First-principles data

formula, space group, method, result
TiSn7O16, #71, r²SCAN, "largest eigenvalue of κ_lat (r2SCAN, phonon BTE, T = 300 K) 24.69 W m⁻¹ K⁻¹"
YHfCoAs2, #186, r²SCAN, "largest eigenvalue of κ_lat (r2SCAN, phonon BTE, T = 300 K) 9.16 W m⁻¹ K⁻¹; relative increase in r²SCAN κ_lat at T = 300 K on removing phonon-isotope scattering 0.41 %"
RuSi2, #64, r²SCAN, "largest eigenvalue of κ_lat (r2SCAN, phonon BTE, T = 300 K) 21.38 W m⁻¹ K⁻¹; relative increase in r²SCAN κ_lat at T = 300 K on removing phonon-isotope scattering 5.49 %"
β-beryllia, -, r²SCAN, "largest eigenvalue of κ_lat (r2SCAN, phonon BTE, T = 300 K) 296.65 W m⁻¹ K⁻¹; relative increase in r²SCAN κ_lat at T = 300 K on removing phonon-isotope scattering 0.81 %"